Computed values

Q: What does r2SCAN+rVV10 give for lone tin adatom on suspended monolayer graphene with a subnanometre pore of one missing C6 ring, its 6 rim atoms replaced by oxygen (adsorption geometry, 66-atom sheet under periodic boundary conditions)?
A: The work function on the side with the atom is 3.25 eV.

Q: What does ωB97M-V//r2SCAN+rVV10 give for the reaction O-H* + SiH4 → O-SiH3* + H2 (first ligand exchange) on α-Al₂O₃(0001), hydroxylated, 15.3 bridging OH groups/nm² (surface cell area 1.37 nm²) (remark: not checked against measurements)?
A: The E_ads before reaction (negative = bound) is -0.31 eV, the energy of reaction between isolated reactants and isolated products is 0.77 eV, the ΔE_rxn from the separated reactants to the separated products, at the most favourable site found is -1.00 eV, the reaction energy from separated reactants to adsorbed products, before desorption is 0.66 eV and the E_des (product) is 0.11 eV.

Task: estimate the r²SCAN result for an Ir-for-Si substitution (Ir_Si) in β-trisilicon tetranitride [No. 176] (overall spin moment 0 μB when the defect charge is -3, 1 μB when it is -4) (remark: an unsure charge correction; such values missed their lab check).
Answer: FWHM at 0 K of the luminescence from hole capture by a centre of charge -4 0.47 eV

Task: estimate the HSE result for a Re-for-Zn substitution (Re_Zn) in wurtzite zinc(II) oxide (remark: this charge state isn't settled).
Answer: nearest-neighbor Re-O distance (charge state +4) 1.75 Å, Δr(Re) from the lattice site, q = +4 0.27 Å, nearest-neighbor Re-O distance (charge state +3) 1.85 Å, Δr(Re) from the lattice site, q = +3 0.30 Å, nearest-neighbor Re-O distance (charge state +2) 1.86 Å and Δr(Re) from the lattice site, q = +2 0.35 Å

Task: estimate the ωB97M-V/SMD//B3LYP-D4 result for the aqueous oxidation of the Si-Si bond of SiH2-SiH2 in the ring SiH2(SiH2)3 (a cluster model of amorphous silicon) by peracetic acid (microsolvated by 3 additional H2O, c(etchant) = 1 mol/L, oxidation in multiple steps) (remark: this method missed its lab check).
Answer: electronic energy of the pre-reaction complex with respect to the separated reactants -29.2 kJ/mol, electronic energy of TS1 (Si–O bond formation and 2 H transfers) relative to the separated reactants 32.6 kJ/mol, electronic energy of the intermediate relative to the separated reactants (with the bond whole) 28.0 kJ/mol, electronic energy of the second transition state relative to the separated reactants (Si-O forms, Si-Si breaks, O-O breaks and 2 H transfers) 44.5 kJ/mol and electronic energy of the post-reaction complex with respect to the separated reactants -565.8 kJ/mol

Q: What does GGA-PBEsol give for Zr-substituted rutile TiO₂ (1 Zr_Ti per 8-f.u. cell) ((110) film, 0% biaxial strain, space group C2/m, ideal rutile axes with a ≤ b) (remark: the same calculation in r2SCAN+rVV10 missed its lab check; for one orientation of the dopants; r2SCAN+rVV10 missed a lab check of how strain shifts anatase's soft mode; undoped rutile TiO2 comes out much too soft)?
A: The wavenumber of the soft transverse optical phonon polarised along a is 36 cm⁻¹, the frequency of the soft mode polarized along b is 36 cm⁻¹, the soft phonon frequency for polarization along c is 70 cm⁻¹, the proportion of the ionic dielectric response along a arising from the soft phonon is 0.12, the relative weight of the soft mode in the phonon part of the permittivity (E ∥ b) is 0.12 and the fractional soft-mode contribution to ε_ion along c is 0.64.

Q: What does HSE06//r2SCAN+rVV10 give for the removal of one surface atom as MgCl2(g) on hydroxyl-terminated MgO(111) slab with 13.1 bridging OH per nm², modified by substituting Cl for 6.6 OH per nm² (surface unit cell of 0.92 nm²) (remark: not checked against measurements; an upper bound)?
A: The removal energy of the most easily removed site found, with surface species providing any ligands is 2.65 eV.

Task: estimate the transition-state theory on r2SCAN+rVV10 result for the reaction SiCl4(g) + H* → SiCl3* + HCl(g) (exchange with a surface group; the two bonds swap partners) at a surface Si atom at a step's edge on stepped Si(001)-2x1:H surface, SB steps, no rebonding at the edge (surface cell area 4.73 nm²) (remark: not checked against measurements).
Answer: log10 of the rate constant in s⁻¹ from the adsorbed state at 800 °C 0.8